The (110) surface of SnWO4 [I41md] (9.5 Å film) was studied in r2SCAN+D3(BJ) (remark: doubtful: the cells may differ in a second way, such as a distortion that only some of them made, so their differences needn't come from the stated change), where its ionization potential (IP) equals 6.30 eV.
Sc$_2$TiSiO$_7$ (010) [Cm, monoclinic] (13.0 Å film) was studied in PBEsol, where its ionization potential (IP) equals 6.29 eV.
A 2D form of WMoO$_6$ [Pmn2$_1$, orthorhombic] (2 layers) was studied in LDA, where its ionization potential (IP) equals 8.24 eV.
lanthanum hexaboride (111) [Pm$\bar{3}$m, cubic] (4.8 Å film) was studied in PBE, where its ionization potential (IP) equals 4.15 eV.
InGa$_2$N$_3$ (010) [Imm2, orthorhombic] (10.0 Å film) was studied in HSE06@PBE, where its ionization potential (IP) equals 6.65 eV.
The (10-10) surface of 2H-SiC [P63mc] (8.0 Å film, hydrogen-capped) was studied in r2SCAN, where its ionization potential (IP) equals 5.16 eV.
The (110) surface plane of diamond (carbon) (8.8 Å film, hydrogen-capped) was studied in PBE0@PBE, where its ionization potential (IP) equals 4.04 eV.
Within PBE, rock-salt scandium nitride (110) (9.6 Å film) is found to have an ionization potential (IP) of 3.41 eV.